Calculated properties

formula, space group, system, method, remark, result
hexagonal TaCoGe (tantalum cobalt germanide), P63mc, -, HSE06 hybrid DFT, -, shear modulus (Hill average) 109.9 GPa; Young's modulus (Hill average) 279.3 GPa; elastic constant C11 379.4 GPa; elastic constant C12 159.9 GPa; elastic constant C13 124.8 GPa; elastic constant C33 281.4 GPa
LaIr2B2N, Fmmm, -, PET-MAD-S 1.6 (machine-learned potential), -, volume 12.8 Å³/atom
orthorhombic Hf3NbN4 (hafnium niobium nitride), Pmm2, -, DFT (PBEsol), without LO-TO splitting, top optical phonon 583 cm-1
cubic LiCuTe (lithium copper telluride), F-43m, -, r2SCAN meta-GGA, -, energy of formation -0.58 eV/atom
LaAlSn, P-6m2, -, MACE-MPA-0 (machine-learned potential), -, lowest optical phonon at the zone centre (negative if imaginary) -69.05 cm⁻¹
rhombohedral Sc6YGaO12 (scandium yttrium gallium oxide), R-3, -, DFT-LDA, doubtful: it includes the strain energy of another functional's geometry, energy of mixing from Sc3YO6 and Sc3GaO6 in the R-3 structure -20.56 meV/atom
In4Al3As2Sb5, R3m, -, BEEF-vdW, -, volume 32.3 Å³/atom
rhombohedral Be2Cd2S3Se, R3m, -1% uniaxial deformation along [1-100], MACE-MPA-0 (machine-learned potential), -, "energy relative to the unstrained cell 0.414 meV/atom; uniaxial stress, positive in tension -0.634 GPa"
rhombohedral CsLaO2 (cesium lanthanum oxide), R3m, -, DFT-LDA, -, mean electron mass 0.56 m_e
tetragonal MgSTe4Zn4, I-4, -, DFT (PBEsol), -, mean electron mass 0.11 m_e
cubic Ru-Al compound Ru7Al, Fm-3m, -, r2SCAN meta-GGA, -, electron-phonon coupling constant λ 0.970; electrons' mean free path at 300 K 2.926 nm
K2AgRhF6, Fm-3m, -, DFT (PBEsol), -, lowest optical phonon at the zone centre (negative if imaginary) -87.67 cm⁻¹; mean electronic relative permittivity 3.626; long-wavelength refractive index (mean over directions) 1.904; birefringence (extraordinary less ordinary index) 0.000
tetragonal KNaOsO4 (potassium sodium osmium oxide), I-4, -, DFT (PBEsol), -, calculated band gap 1.19 eV
CaRhNiSi2, I-4m2, +1.2% uniaxial strain along [110], SevenNet-l3i5 (machine-learned potential), -, volume 16.3 Å³/atom
rhombohedral GeInSbTe4, R3m, +2% isotropic strain within the (0001) plane, rVV10, -, lowest optical phonon at the zone centre (negative if imaginary) -35.17 cm⁻¹
monoclinic BiNa2SeTe3Y, Pm, -, r2SCAN meta-GGA, -, calculated band gap 1.94 eV